Calculated properties

Task: estimate the DFT (r2SCAN) result for an O atom (bonded to 1 Ti at 2.25 Å and 4 Hf at 2.27 to 2.50 Å; 2.2 Å into the monoclinic HfO2(010) from the electrode's outer plane) in a stack of TiN(001)/HfO2(010)/TiN(001) heterostructure with HfO2 in the monoclinic phase (remark: one small model of the interface; the stack has a lower, rebuilt form).
Answer: ground-state Bader charge of O -1.42 e and occupancy gain of the atom carrying the core hole (states within about ±1 eV of EF) 0.00

Q: What does LAK on r2SCAN geometries give for ZnO:F (P6_3mc, N_F = 5.9×10²⁰ cm⁻³, substitutional on 1.39% of the O sublattice) (neutral dopants on a regular lattice, r2SCAN cell of the dopant-free crystal, SOC off) (remark: not checked against measurements)?
A: The doping-induced valence band edge shift (aligned at the host cores) is -0.017 eV, the spectral weight retained by the valence band edge is 97 %, the fluorine character of the valence band edge is 0.0 %, the shift of the conduction band minimum on doping, referenced to the host atomic cores is -0.043 eV, the conduction-band-edge spectral weight after doping is 99 % and the F contribution to the conduction band minimum is 0.4 %.

Task: estimate the CCSD(T)//ωB97X-D3(BJ) result for the gas-phase DI channel e⁻ + ZrI2 → 2e⁻ + ZrI⁺ + I (remark: not checked against measurements).
Answer: 0 K thermochemical limit for the reaction 10.33 eV

Q: What does RPBE give for the fcc Cu(111) / Ta-terminated CuAl2-type Ta2Si(110) junction (stacking from bottom to top, 4:1 coincidence cell, strain ≤ 0.2%, close-packed rows rotated by 29° from one crystal to the next) (remark: the same calculation in r2SCAN missed its lab check; an idealized interface; a lower structure may exist)?
A: The Wad (Ta2Si on Cu) is 2.06 J m⁻².

Task: estimate the r2SCAN+rVV10 result for α-PbO2-type TiO2 with 1 Zn for Ti and 2 F for O in 8 formula units (lowest arrangement found, stress-free) (remark: this method missed its lab check; these methods wrongly put other TiO2 phases below rutile; the α-PbO2-type cell's phonons weren't tested).
Answer: energy relative to rutile 4.9 meV per formula unit

Q: What does r2SCAN-D4//ωB97X-D3(BJ) give for the gas-phase oxidative addition Ru(cod)(CO)2 + H2 → RuH2(cod)(CO)2 (cod: 1,5-cyclooctadiene) (remark: the same calculation in ωB97M-V missed its lab check on activation energies)?
A: The relative enthalpy ΔH of the singlet TS in step 2 of 2 at 298 K (separated reactants as zero) is -49.5 kJ mol⁻¹.

Task: estimate the LC-ωPBE-D3(BJ)/SMD//B3LYP-D4 result for the reaction of H3PO4 with Hf(OH)3–OHf(OH)3 (model compound for HfO2) that cleaves the Hf–O linkage in aqueous solution (pathway with the entering group first bound to the metal, at 1 M etchant with 3 more explicit waters) (remark: this method missed its lab check; the change with temperature is unreliable; a lower path may exist; the metal has fewer neighbors than in many solids, so may react far more easily than its film; the metal may hold too few waters; ωB97M-V's barriers on metals are below measured ones; forms with a further bridge, which can be much lower, were left out).
Answer: log10 of the per-bond transition state theory rate in s⁻¹ at 80 °C in 1 M etchant 5.4 and log10 of the per-bond transition state theory rate in s⁻¹ at 160 °C in 1 M etchant 6.9

Q: What does binary-encounter-Bethe (BEB) theory on Hartree-Fock orbitals with an ωB97M-V threshold give for gaseous GaCl(OH) (name: chloro(hydroxo)gallium) (remark: not checked against measurements)?
A: The total electron-impact ionization cross section at 10 eV is 0.0798 Å², the total electron-impact ionization cross section at 12 eV is 0.259 Å², the total electron-impact ionization cross section at 15 eV is 1.06 Å², the total electron-impact ionization cross section at 20 eV is 2.81 Å², the total electron-impact ionization cross section at 30 eV is 5.13 Å² and the total electron-impact ionization cross section at 50 eV is 7.12 Å².